bare Al(111) surface, surface Al atom (bonded to 9 Al, and to N of the adsorbate; 0.2 Å above the adsorbate-free surface's top heavy atom; one of 2 alike) beside the adsorbed product of the step N2H4 → NH2* + NH2* (N2H4 dissociates at its N-N bond), coverage 0.91 per nm² by r²SCAN ΔSCF on r²SCAN+rVV10 geometries (remark: its lab check passed, but had no case like this; the product may have lower forms) → Al 2p3/2 BE (vs. E_F, one-point calibration to experiment) 73.06 eV, Al 2p3/2 binding energy shift relative to the substrate peak 0.41 eV, Al 2p3/2 BE shift from the substrate line (initial-state part only) 0.38 eV, final-state contribution to the Al 2p3/2 core-level shift relative to the substrate peak 0.03 eV
bare α-Al2O3(0001), surface Al atom (bonded to 3 O, and to F of the adsorbate; 0.3 Å above the adsorbate-free surface's top heavy atom; Al-O 1.71 to 1.74 Å, Al-adsorbate F 1.78 Å) beside intact adsorbed SF4, coverage 0.73 per nm² by PBEsol ΔSCF on r²SCAN+rVV10 geometries (remark: its lab check passed, but had no case like this; partly dissociated, with a bond stretched by over 18%; its calibration, in a metal, may not carry over; at best metastable, as a reacted form is lower) → binding energy E_b of the aluminum 2p3/2 level with respect to the vacuum level of the surface without adsorbates (calibrated to one measured line) 78.53 eV
AlN(0001), with three F for every four top Al atoms, surface Al atom (bonded to F and 3 N; 1.7 Å below the adsorbate-free surface's top heavy atom) beside reacted SiMe3Cl (split into C3H9Si (on F) and Cl (on Al)), coverage 1.00 per nm² by HSE06 ΔSCF on r²SCAN+rVV10 geometries (remark: its lab check passed, but had no case like this; the slab has an unscreened polarization field; the slab's own field lowers the top's lines by roughly 0.55 eV against the substrate's; its calibration, in a metal, may not carry over; other products may be lower) → binding energy E_b of the aluminum 2p3/2 level with respect to the vacuum level of the surface without adsorbates (calibrated to one measured line) 79.67 eV